Task: estimate the WC result for MgZnHfSnO6 (R3).
Answer: electron effective mass 0.33 m_e

Task: estimate the GGA-PBE result for ScCdInO₄ (R3m).
Answer: electron effective mass 0.24 m_e

Q: What does DFT-LDA give for InGaAl₂O₆ (Cm)?
A: The electron effective mass is 0.30 m_e.

Task: estimate the SCAN result for NaLiTa₂O₆ (R3).
Answer: electron effective mass 0.88 m_e

Q: What does PBE+D3(BJ) give for a sheet of BaSnF4 (P4/nmm) (2 layers)?
A: The electron effective mass is 0.46 m_e.

Q: What does r²SCAN give for a 2D form of MoSSe?
A: The electron effective mass is 0.48 m_e.

Task: estimate the DFT-LDA result for Pb2SeSO6 (Pm).
Answer: electron effective mass 0.63 m_e

Q: What does r²SCAN give for BeCd₄Se₂Te₃ (Cm)?
A: The electron effective mass is 0.12 m_e.

Q: What does GGA-PBE give for Al3PAs2 (I-4m2) (remark: doubtful)?
A: The electron effective mass is 0.33 m_e.

Q: What does PBE+D3(BJ) give for 2H-WSSe?
A: The electron effective mass is 0.47 m_e.

Q: What does r2SCAN+D3(BJ) give for a 2D form of monoclinic arsenic telluride (N = 2 layers)?
A: The electron effective mass is 0.09 m_e.

Task: estimate the r2SCAN+D3(BJ) result for Pb2SnSiCl12 (C2) (remark: doubtful).
Answer: electron effective mass 1.61 m_e

Task: estimate the DFT-LDA result for antifluorite Na2Se (Fm-3m).
Answer: electron effective mass 0.22 m_e

Task: estimate the PBE+D3(BJ) result for a sheet of Ge2CO2 (I-4m2) (1 layer).
Answer: electron effective mass 0.33 m_e

Task: estimate the PBE+D3(BJ) result for ordered W₀.₅Mo₀.₅Se₂ (Cc) (remark: doubtful).
Answer: electron effective mass 0.52 m_e

Task: estimate the r2SCAN+D3(BJ) result for a sheet of HfZrTiS6 (R3) (2 layers).
Answer: electron effective mass 0.59 m_e

Task: estimate the LDA+SOC result for potassium germanium iodide (R3m).
Answer: electron effective mass 0.26 m_e

Q: What does GGA-PBE give for ScGaO₃ (C2/m)?
A: The electron effective mass is 0.43 m_e.

Q: What does r²SCAN give for ordered In₀.₂₅Ga₀.₇₅As (Amm2)?
A: The electron effective mass is 0.03 m_e.

Q: What does DFT-LDA give for a 2D form of ordered In₀.₅Ga₀.₅Se (P6₃mc) (1-layer slab)?
A: The electron effective mass is 0.15 m_e.

Q: What does PBE+D3(BJ) give for In₉Ga₃Se₆TeS₅ (P31m)?
A: The electron effective mass is 0.11 m_e.

Task: estimate the optB88-vdW result for HfPtS₄ (P2/m) (remark: doubtful: the cell's symmetry or starting geometry may have kept it from a lower structure).
Answer: electron effective mass 0.44 m_e

Task: estimate the DFT-LDA result for Ge2CSi3N8 (Pm).
Answer: electron effective mass 0.60 m_e

Task: estimate the r2SCAN+D3(BJ)-ATM result for KNaY₄Cu₂S₈ (Amm2).
Answer: electron effective mass 0.71 m_e